Simulation summary

At the r²SCAN+rVV10 level, the etch step (*O)3SiH + HF(g) + NH3(g) → (*O)2SiHF + *OH + NH3(g) (HF breaking the Si-O back bond, with NH3 as the proton's relay) on α-cristobalite SiO2(101) with 4.9 Si-H per nm² (simulation box with 1.63 nm² in-plane area) (remark: the saddle covers only a later part of the step) shows a Δμz per cell (TS − initial surface, z pointing out of the surface) of 0.34 e Å.
At the r²SCAN+rVV10 level, the reaction BCl3(g) → BCl2* + Cl* (dissociative adsorption; BCl2 goes to the Si rest atom and Cl to the Si adatom) at an adatom and the nearest rest atom (bare Si and bare Si) on clean Si(111)-2×2 with adatoms (1.54 nm² cell) shows a change in the supercell dipole moment along the outward surface normal from the pre-reaction surface to the TS of -0.40 e Å, a Hirshfeld atomic charge q of the B reaction center at the transition state of 0.03 e, a Hirshfeld atomic charge q of the Cl reaction center at the transition state of -0.08 e and a change in the cell's outward dipole (with the products adsorbed, from the surface before the step) of -0.10 e Å.
At the r²SCAN+rVV10 level, the etch step (*Si)SiF3 + HF(g) + H2O(g) → *SiH + H2O(g) + SiF4(g) (HF breaking the last Si-Si back bond, with H2O as the proton's relay; once the site has reacted with 2 HF) on Si₀.₅Ge₀.₅(100)(2×1) with two H per dimer (one on each atom) (site: Si, initial bonds (Å): F 1.58, F 1.59, F 1.59, Si 2.33, bond broken: 2.33 Å, cell area: 1.22 nm²) (remark: one random arrangement of the alloy; the saddle covers only a later part of the step) shows a Δμz per cell (TS − initial surface, z pointing out of the surface) of 0.15 e Å, a Hirshfeld atomic charge q(F) of the reacting atom at the TS of -0.20 e and a Hirshfeld atomic charge q(O) of the reacting atom at the TS of -0.10 e.
According to r²SCAN+rVV10, the etch step (*N)2(*NH)SiCl + HF(g) → (*N)2(*NH)SiF + HCl(g) (HF replacing Cl) on β-Si₃N₄(0001) with a mixed termination of 6.0 NH and 6.0 Cl per nm² (simulation box with 1.50 nm² in-plane area) has a Δμz per cell (TS − initial surface, z pointing out of the surface) of -0.09 e Å and a change in outward dipole moment per cell after the reaction step and removal of any gaseous product, relative to the surface before the step of 0.00 e Å.
According to r²SCAN+rVV10, the etch step (*Ge)GeI3 → *GeI + GeI2(g) (GeI2 leaving) on Ge(111):H (1 H per top Ge) (simulation box with 1.25 nm² in-plane area) has a change in outward dipole moment per cell after the reaction step and removal of any gaseous product, relative to the surface before the step of 0.16 e Å.